First-principles data

MoCl4* + SiCl3* → MoCl3* + SiCl4* on Mo/Si-terminated t-MoSi2(110) was studied in rev-vdW-DF2, where its TS Mo···Cl distance (bond cleavage) equals 3.65 angstrom, its Cl-Si separation at the saddle point for the nascent bond equals 3.02 angstrom, its magnitude of the imaginary vibrational wavenumber at the saddle point, slab kept rigid equals 87 cm^-1, its net Bader charge of the adsorbate at the transition state equals -1.78 e and its zero-point energy correction to the forward activation energy equals -0.02 eV.